First-principles data

formula, system, functional, remark, "VBM shift upon doping, with host-core alignment [eV]", Bloch spectral weight of the VB edge [%], oxygen character of the valence band edge [%], valence band edge spin splitting (minority minus majority) [eV], "conduction-band shift ΔEc relative to the undoped crystal, aligned at the host cores [eV]", unfolded spectral weight of the conduction band minimum [%]
AlSb (space group F-43m) doped with 2.7×10²⁰ cm⁻³ O occupying 1.56% of the Sb sublattice, "neutral-dopant supercell, cell held at the pristine r2SCAN+rVV10 lattice, point symmetry 3m at the site, spin-orbit coupling omitted", TASK on r2SCAN geometries, not checked against measurements, -0.017, 86, 0.3, 0.016, 0.001, 85